Within HSE06-D3(BJ)//r2SCAN+rVV10 with a ωB97M-V cluster correction, the etch step (*Si)2(*SiF)SiF + H2O(g) → (*Si)2(*SiF)Si(OH) + HF(g) (H2O replacing F) on silicon (100) surface in the 2×1 reconstruction with one fluorine atom at each end of every dimer (supercell cross-section 1.18 nm²) (remark: not checked against measurements) is found to have an energy change on adsorption of the intact reactant (negative if bound) of -0.55 eV, a ΣE(isolated products) − ΣE(isolated reactants) of 0.28 eV, a relative energy of the adsorbed product state (separated reactants = 0) of -0.19 eV and a desorption energy of the gas-phase product of 0.47 eV.
Within r2SCAN+rVV10, the reaction O-H* + AlCl3 → O-AlCl2* + HCl (first ligand exchange) on amorphous SiO2 with 4.1 OH/nm² (periodic surface cell, 1.45 nm²) (remark: not checked against measurements; one patch of a glass that a learned potential made) is found to have an energy of adsorption before reaction, with negative values for bound states of -1.90 eV, an energy change on going from the separated reactants to the separated products of -0.94 eV, a reaction energy from separated reactants to separated products, best site found of -1.38 eV, an energy change from separated reactants to products still adsorbed on the surface of -1.26 eV and a desorption energy of the gaseous product of 0.32 eV.
Within RPBE//r2SCAN+rVV10, the reaction SiH2Cl2(g) → SiHCl2* + H* (dissociative adsorption) at the two atoms of one dimer (bare Ge and bare Ge) on clean Si0.5Ge0.5(001)-2×1, strained to the lattice of Si (−2.0%) (2.36 nm² cell) (remark: not checked against measurements; one random arrangement of the alloy) is found to have an energy of adsorption before reaction, with negative values for bound states of 0.14 eV and a reaction energy relative to the separated reactants of -0.76 eV.
The reaction C3H8(g) → CH(CH3)2* + H* (dissociative adsorption; CH(CH3)2 goes to the Ga atom and H to the N atom) at two bonded surface atoms (bare Ga and bare N) on bare GaN(10-10) surface (periodic surface cell, 1.32 nm²) was studied in HSE06-D3(BJ)//r2SCAN+rVV10 (remark: not checked against measurements), where its energy of adsorption before reaction, with negative values for bound states equals -0.58 eV and its reaction energy relative to the separated reactants equals -1.87 eV.
Within ωB97M-V//r2SCAN+rVV10 with a CCSD(T) cluster correction, the reaction H(g) + CH3* → CH2* + H2(g) (abstraction by a radical) at a surface Si atom at a step's edge on stepped (000-1) surface of 4H-SiC (bilayer step height), all other surface sites capped by H (H on an adjacent Si, 2.62 nm² surface cell) (remark: not checked against measurements) is found to have an energy of adsorption before reaction, with negative values for bound states of 0.02 eV, an energy change on going from the separated reactants to the separated products of -0.19 eV, an energy change from separated reactants to products still adsorbed on the surface of -0.24 eV and a desorption energy of the gaseous product of 0.05 eV.
The etch step (*N)2(*NH)SiF + HCl(g) → (*N)(*NH)SiClF + *NH (HCl breaking the Si-N back bond (to *N)) on (0001) surface of β-Si3N4 terminated by OH (6.0 nm⁻²) and NH (6.0 nm⁻²) (supercell cross-section 1.50 nm²) was studied in r2SCAN+rVV10 (remark: not checked against measurements; the surface is metastable, as it has a lower form), where its energy change on adsorption of the intact reactant (negative if bound) equals -0.30 eV, its reaction energy from separated reactants to product equals 1.10 eV and its energy change on forming the product from the separated reactants at the most favourable site identified equals 0.53 eV.